{"formula": "AuNi4Yb", "sg": "F-43m, cubic", "case": "neutral Ni vacancy (VNi), calculated in a cell of 24 atoms", "xc": "GGA-PBEsol", "average outward breathing displacement of the defect's nearest neighbours [angstrom]": 0.015, "max. displacement of host atoms [angstrom]": 0.066}
{"formula": "Al5GaCo6", "sg": "Cmmm, orthorhombic", "case": "neutral Ga antisite on the Al site (GaAl) (site 3 of 3), calculated in a cell of 36 atoms", "xc": "r2SCAN meta-GGA", "average outward breathing displacement of the defect's nearest neighbours [angstrom]": 0.001, "max. displacement of host atoms [angstrom]": 0.011}
{"formula": "Sn2O3", "sg": "C2/m, monoclinic", "case": "neutral Sn vacancy (VSn) (3-fold site), calculated in a cell of 30 atoms", "xc": "rVV10", "average outward breathing displacement of the defect's nearest neighbours [angstrom]": 0.082, "max. displacement of host atoms [angstrom]": 0.242}
{"formula": "Zn6S3Se2Te", "sg": "P3m1, trigonal", "case": "neutral S vacancy (VS) (site 3 of 3), calculated in a cell of 36 atoms", "xc": "r2SCAN meta-GGA", "average outward breathing displacement of the defect's nearest neighbours [angstrom]": -0.189, "max. displacement of host atoms [angstrom]": 0.661}
{"formula": "CdSr2O3", "sg": "Immm, orthorhombic", "case": "neutral O vacancy (VO) (site 2 of 2), calculated in a cell of 30 atoms", "xc": "HSE06 hybrid DFT", "average outward breathing displacement of the defect's nearest neighbours [angstrom]": 0.031, "max. displacement of host atoms [angstrom]": 0.208}
{"formula": "Pt2CoZr", "sg": "I4/mmm, tetragonal", "case": "neutral Zr antisite on the Pt site (ZrPt), calculated in a cell of 36 atoms", "xc": "r2SCAN meta-GGA", "average outward breathing displacement of the defect's nearest neighbours [angstrom]": 0.031, "max. displacement of host atoms [angstrom]": 0.137}
{"formula": "Mg4RhPd2Ag", "sg": "R-3m", "case": "neutral Ag vacancy, 32-atom cell", "xc": "r2SCAN meta-GGA", "average outward breathing displacement of the defect's nearest neighbours [angstrom]": -0.025, "max. displacement of host atoms [angstrom]": 0.097}
{"formula": "FeTi6Ge2", "sg": "P-62m, hexagonal", "case": "neutral Fe antisite on the Ge site (FeGe), calculated in a cell of 27 atoms", "xc": "GGA-PBEsol", "average outward breathing displacement of the defect's nearest neighbours [angstrom]": -0.068, "max. displacement of host atoms [angstrom]": 0.124}
{"formula": "Si8C7Ge", "sg": "Amm2", "case": "neutral C vacancy (site 4 of 4), 32-atom cell", "xc": "r2SCAN meta-GGA", "average outward breathing displacement of the defect's nearest neighbours [angstrom]": 0.068, "max. displacement of host atoms [angstrom]": 0.217}
{"formula": "ZnHgCd3S5", "sg": "P1, triclinic", "case": "neutral Zn antisite on the Cd site (ZnCd) (site 1 of 3), calculated in a cell of 30 atoms", "xc": "r2SCAN meta-GGA", "average outward breathing displacement of the defect's nearest neighbours [angstrom]": -0.168, "max. displacement of host atoms [angstrom]": 0.183}
{"formula": "Zn7CdSeTe7", "sg": "P1, triclinic", "case": "neutral Te antisite on the Zn site (TeZn) (site 6 of 7), calculated in a cell of 32 atoms", "xc": "r2SCAN meta-GGA", "average outward breathing displacement of the defect's nearest neighbours [angstrom]": 0.280, "max. displacement of host atoms [angstrom]": 0.549}
{"formula": "InAlP2", "sg": "Cm", "case": "neutral P-on-In antisite (site 1 of 3), 36-atom cell", "xc": "r2SCAN meta-GGA", "average outward breathing displacement of the defect's nearest neighbours [angstrom]": -0.104, "max. displacement of host atoms [angstrom]": 0.358}